| crystal | symmetry | theory | result |
|---|---|---|---|
| Ti5Fe | No. 123 | revTPSS | electronic density of states near the Fermi level (within about 0.2 eV) 1.213 states/eV per atom |
| Ga5PAs4 | No. 160 | DFT-r2SCAN | ΔE_f -0.47 eV atom⁻¹ |
| AlGa3P2AsSb | No. 25 | DFT-PBEsol | bulk modulus K 72 GPa |
| NbVB2 | No. 38 | DFT-PBEsol | Voigt-Reuss-Hill Poisson ratio ν_VRH 0.191; longitudinal wave speed c_L in a polycrystal 9.142 km/s; transverse elastic wave velocity in the polycrystal 5.651 km/s; Debye characteristic temperature from elastic data 858.2 K |